Calculated properties

Crystal, Space group, Theory, Volume [Å³ per atom]
tetragonal Sr2Pt4In3Bi, "P-4m2, tetragonal", r²SCAN, 24
cubic GeSi64, "P-43m, cubic", r²SCAN, 20
trigonal CsAgGa2Cl8, "P-3, trigonal", r2SCAN+rVV10, 27
tetragonal Ag2AlGeS4, "I-4, tetragonal", r²SCAN, 22
monoclinic Li3ScBr6, "C2, monoclinic", r2SCAN+rVV10, 24
TaMo2Te6, C2/m, r2SCAN+rVV10, 26
rhombohedral K3Tl3CaBr8, "R-3m, rhombohedral", r2SCAN+rVV10, 37
Y2Cu3Ga5, Ibam, r²SCAN, 17
orthorhombic Hf3Mn4P4, "Immm, orthorhombic", r²SCAN, 14
tetragonal Y2ScPt7P3, "I-4m2, tetragonal", r²SCAN, 17
cubic Ca2AgSb, "Fm-3m, cubic", r2SCAN+rVV10, 26
tetragonal Ca5CuZn4, "P4/mmm, tetragonal", r²SCAN, 24
CuGe2As3, Cc, r²SCAN, 22
rhombohedral Li2PbGeCl6, "R3, rhombohedral", r2SCAN+rVV10, 24
monoclinic Sc8Fe2Au, "C2/m, monoclinic", r²SCAN, 21
monoclinic Cs2RbVO4, "P2_1/m, monoclinic", r²SCAN, 23
tetragonal Fr3Mn2Br7, "I4/mmm, tetragonal", r2SCAN+U+rVV10, 35
tetragonal TiNi14Cu, "P4/mmm, tetragonal", r²SCAN, 11
monoclinic Sr3Pt2Sn3, "C2/m, monoclinic", r²SCAN, 28
Rb2TlCd2Br7, I4/mmm, r2SCAN+rVV10, 34
Na3UTi2S6, C2/m, r²SCAN, 20
monoclinic BaPt2Sn2, "C2/m, monoclinic", r²SCAN, 26
orthorhombic CaYCuS3, "Cmcm, orthorhombic", r²SCAN, 21
cubic K2NpTaO6, "Fm-3m, cubic", r2SCAN+U, 14